monoclinic Ir5Mo (010) (space group C2/m), 7.7 Å film by r²SCAN -> vacuum work function 5.2 eV
hexagonal ScSe (11-20) (space group P-6m2), 16.3 Å film by r²SCAN -> vacuum work function 3.3 eV
tetragonal Ni4CaSb2 (101) (space group I4/mcm), 13.5 Å film by GGA-PBEsol -> vacuum work function 4.0 eV
Sc4InGaN2 (space group P-6m2), (11-20) surface, 4.8 Å film by r2SCAN+SOC -> vacuum work function 3.2 eV
L12 PdCu3 (space group Pm-3m), (311) surface, 6.6 Å film by r2SCAN+SOC -> vacuum work function 4.7 eV
orthorhombic La2Mg (100) (space group Cmcm), 5.7 Å film by v2-sregTM -> vacuum work function 3.0 eV
tetragonal Pt3Hf2 (001) (space group I4/mmm), 21.8 Å film by r²SCAN -> vacuum work function 5.1 eV
MoInO4 (space group Cmmm), (010) surface, 10.2 Å film by r²SCAN -> vacuum work function 4.8 eV
SnNi2Sb, thin (010)-oriented layer, about 10 Å thick (on the ordered crystal's own axes), with Au for the outermost Sn by HSE -> vacuum work function 4.8 eV
Sn2Lu, thin (001)-oriented layer, about 8 Å thick, with Sc for the outermost Lu by GGA-PBEsol -> vacuum work function 4.1 eV
La3Mn2N5 (space group Immm), (100) surface, 3.6 Å film by BEEF-vdW (remark: not the ground state) -> vacuum work function 2.3 eV
Zn2AgPt2, thin (100)-oriented layer, about 7 Å thick (on the ordered crystal's own axes), with Rh for the outermost Pt by r²SCAN -> vacuum work function 4.5 eV
rhombohedral Pt4B (0001) (space group R-3m), 5.3 Å film by r²SCAN -> vacuum work function 5.4 eV
tetragonal AlAg8 (100) (space group I4/mmm), 8.5 Å film by HISS -> vacuum work function 4.2 eV
hexagonal Co (0001) (space group P6/mmm), 5.6 Å film by HSE (remark: doubtful: the cells may be in different spin or electronic states, so their differences needn't come from the stated change) -> vacuum work function 4.0 eV [observed: Co (P63/mmc): work function 5.2 eV (single crystal, (0001) face, angle-resolved photoemission)]
tetragonal AgPt2Mo (110) (space group P4/mmm), 3.9 Å film by GGA-PBEsol -> vacuum work function 5.1 eV
Zn5Sc4Sr, thin (110)-oriented layer, about 7 Å thick (on the ordered crystal's own axes), with Ba for the outermost Sr by vdW-DF3-opt1 -> vacuum work function 3.5 eV
FePt2Ni8, (100) film, about 12 Å thick (on the ordered crystal's own axes), with Pd for the outermost Pt by HSE12s (remark: doubtful) -> vacuum work function 4.3 eV
monoclinic Nb3Ti2N5 (001) (space group C2/m), 19.4 Å film by GGA-PBEsol -> vacuum work function 3.3 eV
orthorhombic CoMn5 (100) (space group Cmmm), 3.5 Å film by LDA+SOC -> vacuum work function 4.2 eV
rhombohedral Hf2CSb (11-20) (space group R-3m), 8.5 Å film by SOGGA -> vacuum work function 4.1 eV
Ba2Mg2Ga (space group C2/c), (010) surface, 11.1 Å film by r2SCAN+D3(BJ) -> vacuum work function 3.0 eV
orthorhombic PdTa3 (100) (space group Cmmm), 3.4 Å film by HSE12s -> vacuum work function 4.3 eV
Mo4Ta3, thin (001)-oriented layer, about 11 Å thick ({100} on the underlying cubic axes) by MS-PBEl -> vacuum work function 3.7 eV